Simulation summary

SevenNet-l3i5 (machine-learned potential) gives ordered MnS<sub>0.5</sub>Se<sub>0.5</sub> (P-6m2) (remark: doubtful: it relaxed to a cell whose proportions differ from the given one's by over 8%) a shear modulus (Hill average) of 35.36 GPa, a Young's modulus (Hill average) of 87.93 GPa, a Poisson's ratio (Hill average) of 0.243, a longitudinal speed of sound in a polycrystal of 4.528 km/s, a transverse speed of sound in a polycrystal of 2.638 km/s and an elastic Debye temperature of 332.1 K.

r²SCAN+D3(BJ) predicts that In3AlSb4 (Pmm2) has a shear modulus (Hill average) of 25.44 GPa, a Young's modulus (Hill average) of 65.07 GPa, a Poisson's ratio (Hill average) of 0.279, a Vickers hardness (empirical estimate) of 3.841 GPa and a longitudinal speed of sound in a polycrystal of 3.917 km/s.

PET-OMat-S (machine-learned potential) gives Pt2PdRuSi4 (Pm) a shear modulus (Hill average) of 75.32 GPa and a Young's modulus (Hill average) of 197.8 GPa.

PET-OMat-S+D3(BJ) (machine-learned potential) predicts that HfGeSn<sub>3</sub>S<sub>5</sub>Se<sub>5</sub> (P3m1) has a shear modulus (Hill average) of 18.17 GPa, a Young's modulus (Hill average) of 46.63 GPa, an elastic constant C11 of 114.9 GPa, an elastic constant C12 of 40.69 GPa, an elastic constant C13 of 17.93 GPa and an elastic constant C33 of 27.45 GPa.

SevenNet-l3i5 (machine-learned potential) gives FeNi<sub>2</sub>O<sub>3</sub> (P-3m1) (remark: not the ground state) a shear modulus (Hill average) of 67.37 GPa, a Young's modulus (Hill average) of 181.8 GPa, an elastic constant C11 of 323.3 GPa, an elastic constant C12 of 159.8 GPa, an elastic constant C13 of 141.9 GPa and an elastic constant C33 of 284.5 GPa.

rigid-ion Morse (force field) gives Ba3Sn2O7 (I4/mmm) a shear modulus (Hill average) of 58.53 GPa, a Young's modulus (Hill average) of 150.6 GPa, an elastic constant C11 of 216.0 GPa, an elastic constant C12 of 73.07 GPa, an elastic constant C13 of 68.52 GPa and an elastic constant C33 of 204.5 GPa.

vdW-DF-cx predicts that inverse perovskite Sr<sub>3</sub>PbO has a shear modulus (Hill average) of 39.53 GPa, a Young's modulus (Hill average) of 92.76 GPa, an elastic constant C11 of 95.88 GPa, an elastic constant C12 of 23.06 GPa, an elastic constant C44 of 41.75 GPa and a Poisson's ratio (Hill average) of 0.173.

PET-OMat-S (machine-learned potential) gives ordered Ta<sub>0.75</sub>Nb<sub>0.25</sub>C (C2/m) a shear modulus (Hill average) of 174.8 GPa, a Young's modulus (Hill average) of 441.2 GPa, a Poisson's ratio (Hill average) of 0.262, a longitudinal speed of sound in a polycrystal of 6.563 km/s, a transverse speed of sound in a polycrystal of 3.727 km/s and an elastic Debye temperature of 550.1 K.

DFT-PBE gives Li<sub>2</sub>VNbO<sub>6</sub> (R-3) (lattice parameters set to Li<sub>2</sub>TaNbO<sub>6</sub> values) a shear modulus (Hill average) of 83.80 GPa, a Young's modulus (Hill average) of 195.5 GPa, an elastic constant C11 of 198.3 GPa, an elastic constant C12 of 18.34 GPa and an elastic constant C13 of 56.86 GPa.

PBE+D3(BJ) gives ordered In<sub>0.25</sub>Ga<sub>0.75</sub>Te (P3m1) a shear modulus (Hill average) of 16.18 GPa, a Young's modulus (Hill average) of 40.18 GPa, an elastic constant C11 of 66.20 GPa, an elastic constant C12 of 18.78 GPa, an elastic constant C13 of 10.22 GPa and an elastic constant C33 of 35.65 GPa.

PET-OMAD-S (machine-learned potential) gives Na<sub>4</sub>CuTl<sub>3</sub> (P-4m2) a shear modulus (Hill average) of 8.45 GPa, a Young's modulus (Hill average) of 22.79 GPa, an elastic constant C11 of 39.29 GPa, an elastic constant C12 of 14.40 GPa, an elastic constant C13 of 22.90 GPa and an elastic constant C33 of 28.21 GPa.

SevenNet-0 (machine-learned potential) gives CuInS2 (P63/mmc) a shear modulus (Hill average) of 13.03 GPa, a Young's modulus (Hill average) of 36.20 GPa, an elastic constant C11 of 62.68 GPa, an elastic constant C12 of 30.89 GPa, an elastic constant C13 of 42.46 GPa and an elastic constant C33 of 200.6 GPa.